MnFePt3Ni3 intermetallic (space group P-4m2, #115) was studied in DFT-r2SCAN, where its D(E) averaged from about 0.2 eV below to about 0.2 eV above E_F equals 0.416 states/eV per atom, its spin polarization near E_F equals -31.83 % and its maximum local spin moment equals 3.936 Bohr magnetons.

Within DFT-PBE, In5GaAsP2Sb3 (space group Pm) (+5.4% shear strain between [010] and [001]) is found to have a calculated bandgap of 0.00 eV.

Within DFT-PBEsol, yttrium orthoaluminate (space group R-3, #148) is found to have a D_calc of 4.875 g/cm³, a mean distance to the closest neighbouring atom of 1.965 angstrom, a unit-cell edge length a of 5.199 angstrom, a c-axis length of 14.31 angstrom and an average of the 6 shortest interatomic distances from the Y site of 2.271 angstrom. As measured, YAlO3 (perovskite, Pnma) has a density of 5.35 g/cm³ (from unit-cell volume).

B2 AgZn was studied in DFT-PBE, where its D_calc equals 8.951 g/cm³, its mean distance to the closest neighbouring atom equals 2.753 angstrom, its unit-cell edge length a equals 3.179 angstrom and its average of the 8 shortest interatomic distances from the Zn site equals 2.753 angstrom. In the lab, it shows a = 3.162 Å (CsCl type (B2)).

Within DFT-PBE, CuAlTe2 (space group R-3m) is found to have a ΔE_f of -0.14 eV per atom.

Within PBE0, ScBN2 (space group I4_1/amd, #141) (external pressure of 5 GPa) (remark: doubtful: the step to a band edge, which was taken from another method's bands, may not hold here) is found to have a calculated smallest direct gap of 1.743 eV.

Ta2Nb2VN5 (space group C2/m) (at 9 GPa) was studied in optB88-vdW, where its D(E) averaged from about 0.2 eV below to about 0.2 eV above E_F equals 0.455 states/eV per atom.

elpasolite (dipotassium sodium hexafluoroaluminate) was studied in PBE+D3(BJ), where its calculated smallest direct gap equals 6.891 eV.